{"formula": "rhombohedral Am3Mg2Sb3O14", "sg": "R-3m, #166", "xc": "r2SCAN", "ΔE_f [eV per atom]": -2.5}
{"formula": "monoclinic ZrCrNa2Se4", "sg": "P2/m, #10", "xc": "r2SCAN", "ΔE_f [eV per atom]": -1.3}
{"formula": "hexagonal RuTaGe", "sg": "P-6m2, #187", "xc": "r2SCAN", "ΔE_f [eV per atom]": -0.4}
{"formula": "gamma′-AlCo3", "xc": "r2SCAN", "ΔE_f [eV per atom]": -0.2}
{"formula": "orthorhombic CrLiRb2S4", "sg": "Fddd, #70", "xc": "r²SCAN+rVV10", "ΔE_f [eV per atom]": -1.1}
{"formula": "tetragonal AgCu3Ca2P4", "sg": "P-4m2, #115", "xc": "r2SCAN", "ΔE_f [eV per atom]": -0.6}
{"formula": "orthorhombic PdSr2O4", "sg": "Pbam, #55", "xc": "r2SCAN", "ΔE_f [eV per atom]": -2.0}
{"formula": "orthorhombic GaMnV6", "sg": "Amm2, #38", "xc": "r2SCAN", "ΔE_f [eV per atom]": -0.1}
{"formula": "trigonal SnAlLa", "sg": "P3m1, #156", "xc": "r2SCAN", "ΔE_f [eV per atom]": -0.7}
{"formula": "rhombohedral Al4Ir2NiY", "sg": "R-3m, #166", "xc": "r2SCAN", "ΔE_f [eV per atom]": -0.8}
{"formula": "SrCaY2Se4", "sg": "P2/m", "xc": "r²SCAN+rVV10", "ΔE_f [eV per atom]": -2.2}
{"formula": "monoclinic CrAlIn2Se6", "sg": "C2/c, #15", "xc": "r2SCAN", "ΔE_f [eV per atom]": -0.7}
{"formula": "orthorhombic Nb4Ti3BaO17", "sg": "Cmcm, #63", "xc": "r2SCAN", "ΔE_f [eV per atom]": -3.1}
{"formula": "hexagonal Ni6NbZr", "sg": "P-6m2, #187", "xc": "r2SCAN", "ΔE_f [eV per atom]": -0.3}
{"formula": "trigonal Al2ZnPt2", "sg": "P-3m1, #164", "xc": "r2SCAN", "ΔE_f [eV per atom]": -0.9}
{"formula": "tetragonal GaCrIr2", "sg": "I4/mmm, #139", "xc": "r2SCAN", "ΔE_f [eV per atom]": -0.4}
{"formula": "monoclinic KRbSiTeS2", "sg": "C2/m, #12", "xc": "r²SCAN+rVV10", "ΔE_f [eV per atom]": -1.1}
{"formula": "triclinic Ti5Na8O14", "sg": "P-1, #2", "experiment": "Ti5Na8O14 (phase not stated): formation enthalpy = -1750 kcal/mol, or -2.8106 eV/atom (298 K)", "xc": "r2SCAN", "ΔE_f [eV per atom]": -2.8}
{"formula": "monoclinic ZrCuNaSe2S", "sg": "C2/m, #12", "xc": "r2SCAN", "ΔE_f [eV per atom]": -1.3}
{"formula": "cubic PuURa2O6", "sg": "Fm-3m, #225", "xc": "r²SCAN+U", "ΔE_f [eV per atom]": -3.4}
{"formula": "Sc2Zr2Ag", "sg": "I4/mmm", "xc": "r2SCAN", "ΔE_f [eV per atom]": -0.1}
{"formula": "triclinic MnPO3F·2H2O", "sg": "P-1, #2", "xc": "r²SCAN+U+rVV10", "ΔE_f [eV per atom]": -1.8}
{"formula": "monoclinic TaAg7S6", "sg": "Pc, #7", "xc": "r2SCAN", "ΔE_f [eV per atom]": -0.4}
{"formula": "orthorhombic Pd6SiBi2", "sg": "Immm, #71", "xc": "r2SCAN", "ΔE_f [eV per atom]": -0.3}
{"formula": "triclinic C16H22Fe3N2O20P4", "sg": "P-1, #2", "xc": "r²SCAN+rVV10", "ΔE_f [eV per atom]": -0.9}
{"formula": "monoclinic Ni2SbAs3", "sg": "Pm, #6", "xc": "r2SCAN", "ΔE_f [eV per atom]": -0.2}
{"formula": "ErPtSn", "sg": "P-62m", "xc": "r2SCAN", "ΔE_f [eV per atom]": -1.2}
{"formula": "orthorhombic MgSr2AsP", "sg": "Cmc21, #36", "xc": "r²SCAN+rVV10", "ΔE_f [eV per atom]": -1.3}
{"formula": "cubic NbGaSr2O6", "sg": "Fm-3m, #225", "xc": "r2SCAN", "ΔE_f [eV per atom]": -3.0}
{"formula": "ScFe4Ge2", "sg": "P42/mnm", "xc": "r2SCAN", "ΔE_f [eV per atom]": -0.2}
{"formula": "Ca3PbBr6Cl2", "sg": "C2/m", "xc": "r²SCAN+rVV10", "ΔE_f [eV per atom]": -2.1}
{"formula": "MgCoIn", "sg": "Pmmm", "xc": "r2SCAN", "ΔE_f [eV per atom]": 0.1}